{"compound": "Al(100) + 9.4 Br/nm² (adsorbed on the bare surface)", "system": "1.27 nm^2 surface supercell", "method": "r2SCAN+rVV10", "remark": "a rebuilt layer, which a real surface needn't reach; from a provisional projection", "mean ICOHP per Br-Al bond, added Br with 1 Al neighbors [eV]": -6.65, "avg. Br-Al bond order from ICOBI, added Br on 1 Al": 0.95}